{"compound": "pristine Al(111)", "system": "C atom (in C6MoO5; bonded to Mo, and to 3 Al of the surface) of reacted Mo(CO)6 (split into C6MoO5 (on Al) and O (on Al)), adsorption density 0.91 nm⁻²", "method": "r2SCAN+rVV10", "remark": "other products may be lower", "C-Mo bond distance [Å]": 2.34, "min. C-Al bond length (to surface) [Å]": 1.92, "maximum bond length r_max(C–Al_surf) [Å]": 1.94, "height along the surface normal, measured from the adsorbate-free slab's topmost heavy atom [Å]": 1.1}